Calculated properties

1. trigonal HfS2 (space group P-3m1), neutral S vacancy defect: r2SCAN with the RPA's correction sulfur vacancy energy E_vac with the random-phase approximation (RPA) correction 4.26 eV
2. CrB-type SiY: a learned potential, on slabs that it relaxed and DFT didn't average surface energy of the equilibrium crystal shape from slabs relaxed with a machine-learned potential rather than DFT 1.40 J/m^2, surface area share of the dominant form in the equilibrium morphology (slabs relaxed by ML potential, not DFT) 55 %, flatness of the Wulff polyhedron based on surface slabs relaxed only with a machine-learned force field 1.06, elongation of the Wulff polyhedron based on surface slabs relaxed by a machine-learned force field instead of DFT 1.11, sphericity of the equilibrium crystal shape from slabs relaxed with a machine-learning potential rather than DFT 0.92